DFT results

C24H20O4PRe in No. 82 by r2SCAN+rVV10 → stiffness coefficient c11 26.4 GPa, stiffness coefficient c12 5.0 GPa, stiffness coefficient c13 13.4 GPa, stiffness coefficient c33 13.4 GPa, stiffness coefficient c44 7.6 GPa, stiffness coefficient c66 2.9 GPa
C26H22N4O10Zn2 in P-1 by r2SCAN+rVV10 → stiffness coefficient c24 -0.8 GPa, stiffness coefficient c25 0.3 GPa, stiffness coefficient c26 -3.2 GPa, stiffness coefficient c34 -12.1 GPa, stiffness coefficient c35 -0.8 GPa, stiffness coefficient c36 5.2 GPa
TcP3 in No. 62 by r2SCAN meta-GGA → stiffness coefficient c11 423 GPa, stiffness coefficient c12 38.6 GPa, stiffness coefficient c13 103 GPa, stiffness coefficient c22 277 GPa, stiffness coefficient c23 102 GPa, stiffness coefficient c33 362 GPa
OsTe2 in Pnnm by r2SCAN meta-GGA → stiffness coefficient c11 197 GPa, stiffness coefficient c12 67.6 GPa, stiffness coefficient c13 95.2 GPa, stiffness coefficient c22 289 GPa, stiffness coefficient c23 55.9 GPa, stiffness coefficient c33 248 GPa
AgZrY in No. 63 by r2SCAN meta-GGA → stiffness coefficient c11 101 GPa, stiffness coefficient c12 57.2 GPa, stiffness coefficient c13 56.3 GPa, stiffness coefficient c22 135 GPa, stiffness coefficient c23 43.9 GPa, stiffness coefficient c33 141 GPa
SrMoO6Se in No. 2 by r2SCAN meta-GGA → stiffness coefficient c11 94.1 GPa, stiffness coefficient c12 46.2 GPa, stiffness coefficient c13 28.0 GPa, stiffness coefficient c22 172 GPa, stiffness coefficient c23 33.1 GPa, stiffness coefficient c33 75.8 GPa
Ni9ZnSn2 in P4/mmm by r2SCAN meta-GGA → stiffness coefficient c11 263 GPa, stiffness coefficient c12 148 GPa, stiffness coefficient c13 153 GPa, stiffness coefficient c33 252 GPa, stiffness coefficient c44 115 GPa, stiffness coefficient c66 110 GPa
BiAg2CsS3 in No. 14 by r2SCAN+rVV10 → stiffness coefficient c44 18.0 GPa, stiffness coefficient c55 12.3 GPa, stiffness coefficient c66 2.1 GPa, stiffness coefficient c15 4.6 GPa, stiffness coefficient c25 1.5 GPa, stiffness coefficient c35 -6.0 GPa
C10H19NO in P21 by r2SCAN+rVV10 → stiffness coefficient c46 -1.2 GPa
SrSbF5 in No. 57 by r2SCAN meta-GGA → stiffness coefficient c11 71.9 GPa, stiffness coefficient c12 25.1 GPa, stiffness coefficient c13 37.9 GPa, stiffness coefficient c22 66.0 GPa, stiffness coefficient c23 35.1 GPa, stiffness coefficient c33 66.6 GPa
Sc2PdGe3 in Cm by r2SCAN meta-GGA → stiffness coefficient c46 -21.2 GPa
Ni2InSe2S in Cc by r2SCAN meta-GGA → stiffness coefficient c46 -11.7 GPa
Ga in Cmce by r2SCAN meta-GGA → stiffness coefficient c44 49.4 GPa, stiffness coefficient c55 45.3 GPa, stiffness coefficient c66 34.8 GPa
ScRuSi in Pnma by r2SCAN meta-GGA → stiffness coefficient c11 243 GPa, stiffness coefficient c12 103 GPa, stiffness coefficient c13 109 GPa, stiffness coefficient c22 243 GPa, stiffness coefficient c23 162 GPa, stiffness coefficient c33 232 GPa
CrNbB in No. 62 by r2SCAN meta-GGA → stiffness coefficient c11 500 GPa, stiffness coefficient c12 213 GPa, stiffness coefficient c13 121 GPa, stiffness coefficient c22 442 GPa, stiffness coefficient c23 162 GPa, stiffness coefficient c33 522 GPa
Zn2RuLa4 in No. 12 by r2SCAN meta-GGA → stiffness coefficient c46 -4.1 GPa
Y4SiPSe2 in No. 10 by r2SCAN meta-GGA → stiffness coefficient c44 65.5 GPa, stiffness coefficient c55 65.1 GPa, stiffness coefficient c66 54.6 GPa, stiffness coefficient c15 -17.5 GPa, stiffness coefficient c25 17.5 GPa, stiffness coefficient c35 0.2 GPa
In2Li2SiSe6 in No. 9 by r2SCAN+rVV10 → stiffness coefficient c11 53.5 GPa, stiffness coefficient c12 21.6 GPa, stiffness coefficient c13 15.6 GPa, stiffness coefficient c22 40.1 GPa, stiffness coefficient c23 14.7 GPa, stiffness coefficient c33 61.6 GPa
SnSO4 in No. 2 by r2SCAN+rVV10 → stiffness coefficient c11 55.2 GPa, stiffness coefficient c12 29.9 GPa, stiffness coefficient c13 15.1 GPa, stiffness coefficient c22 63.2 GPa, stiffness coefficient c23 10.9 GPa, stiffness coefficient c33 44.5 GPa
Ba10Ge7O3 in P-6m2 by r2SCAN meta-GGA → stiffness coefficient c11 62.9 GPa, stiffness coefficient c12 19.1 GPa, stiffness coefficient c13 29.1 GPa, stiffness coefficient c33 75.6 GPa, stiffness coefficient c44 26.8 GPa
CoLaSrO4 in No. 63 by r2SCAN+U → stiffness coefficient c44 82.6 GPa, stiffness coefficient c55 135 GPa, stiffness coefficient c66 81.2 GPa
Sr3Ba2Sb4 in No. 14 by r2SCAN+rVV10 → stiffness coefficient c44 23.6 GPa, stiffness coefficient c55 21.5 GPa, stiffness coefficient c66 22.1 GPa, stiffness coefficient c15 4.1 GPa, stiffness coefficient c25 -0.6 GPa, stiffness coefficient c35 1.0 GPa
Bi2Mo3O16Te2 in No. 15 by r2SCAN meta-GGA → stiffness coefficient c44 38.1 GPa, stiffness coefficient c55 33.4 GPa, stiffness coefficient c66 34.7 GPa, stiffness coefficient c15 3.6 GPa, stiffness coefficient c25 11.3 GPa, stiffness coefficient c35 7.3 GPa
L10 PtCo in No. 123 by r2SCAN meta-GGA → stiffness coefficient c11 466 GPa, stiffness coefficient c12 89.5 GPa, stiffness coefficient c13 163 GPa, stiffness coefficient c33 320 GPa, stiffness coefficient c44 120 GPa, stiffness coefficient c66 38.6 GPa
C18H8B2N4O4 in P-1 by r2SCAN+rVV10 → stiffness coefficient c11 19.3 GPa, stiffness coefficient c12 9.2 GPa, stiffness coefficient c13 9.2 GPa, stiffness coefficient c22 23.3 GPa, stiffness coefficient c23 11.7 GPa, stiffness coefficient c33 21.9 GPa
C4H16Cl2CuN4O8 in No. 2 by r2SCAN+rVV10 → stiffness coefficient c24 -1.0 GPa, stiffness coefficient c25 -3.1 GPa, stiffness coefficient c26 1.6 GPa, stiffness coefficient c34 -0.9 GPa, stiffness coefficient c35 -3.5 GPa, stiffness coefficient c36 0.3 GPa
In2FeTeSe3 in No. 1 by r2SCAN+rVV10 → stiffness coefficient c24 -3.6 GPa, stiffness coefficient c25 0.5 GPa, stiffness coefficient c26 1.5 GPa, stiffness coefficient c34 -3.6 GPa, stiffness coefficient c35 -3.1 GPa, stiffness coefficient c36 0.6 GPa
Pt2Pd in No. 139 by r2SCAN meta-GGA → stiffness coefficient c11 346 GPa, stiffness coefficient c12 169 GPa, stiffness coefficient c13 201 GPa, stiffness coefficient c33 271 GPa, stiffness coefficient c44 72.8 GPa, stiffness coefficient c66 40.9 GPa
Sb4AsTe7 in No. 164 by r2SCAN+rVV10 (remark: elastically unstable) → stiffness coefficient c11 44.9 GPa, stiffness coefficient c12 50.3 GPa, stiffness coefficient c13 25.4 GPa, stiffness coefficient c33 35.7 GPa, stiffness coefficient c44 12.5 GPa, stiffness coefficient c14 -2.6 GPa
CaCr3O(PO4)3 in P21/m by r2SCAN+U → stiffness coefficient c44 41.7 GPa, stiffness coefficient c55 51.4 GPa, stiffness coefficient c66 65.4 GPa, stiffness coefficient c15 -8.9 GPa, stiffness coefficient c25 -4.4 GPa, stiffness coefficient c35 -1.1 GPa
ZnCu6 in No. 148 by r2SCAN meta-GGA → stiffness coefficient c11 252 GPa, stiffness coefficient c12 117 GPa, stiffness coefficient c13 96.3 GPa, stiffness coefficient c33 272 GPa, stiffness coefficient c44 46.7 GPa, stiffness coefficient c14 15.8 GPa
orthorhombic NH4BF4 by r2SCAN+rVV10 → stiffness coefficient c44 9.0 GPa, stiffness coefficient c55 16.0 GPa, stiffness coefficient c66 13.7 GPa